Formula  Symmetry  System  Functional  Remark  Result
LaPtBiO6  P312  -  OFR2  -  formation energy from the elements -1.64 eV atom⁻¹
Y₂NBr₃  C2/m  -  HSE  -  formation energy from the elements -2.09 eV atom⁻¹
In2Ge2O7  Fd-3m  -  MACE-MPA-0 (machine-learned potential)  without LO-TO splitting  top zone-centre optical mode 741 cm^-1
SrIn2SnO6  R-3  -  r²SCAN  -  static dielectric constant 9.1
In₂TlAl₂Sb₅  Imm2  at 1.5 GPa  PET-OMat-S (machine-learned potential)  -  lowest optical-branch frequency at the BZ center (negative for an imaginary mode) 21.34 cm^-1
Ta2PtCu3  R-3m  -  r²SCAN  without LO-TO splitting  top zone-centre optical mode 347 cm^-1
LaAg₃Si  Cm  on the lattice of LaAg3Ga  r²SCAN+SOC  doubtful: it relaxed to a cell whose proportions differ from the given one's by over 8%  calculated band gap 0.00 eV
RbNaLi2Te2  P4mm  -  LDA  -  m_e* 0.23 mₑ
Ag3Sb11  Cm  -  LDA  doubtful  direction-averaged hole mass m_h (harmonic mean) 0.549 mₑ
Hf₄SnPbAs₆  I4̄2m  -0.8% biaxial strain in the (100) plane  r²SCAN  -  V/N 20.2 Å³ per atom
Ca₅VO₆  C2/m  -1% uniaxial strain along [010]  PBEsol+DMFT  not the ground state  max. long-lived d moment (PM state) 2.935 μB; largest instantaneous d-electron local moment 3.004 μB
AlBAs₂  P4̄m2  -1% biaxial strain in the (001) plane  AM05  -  V/N 17.8 Å³ per atom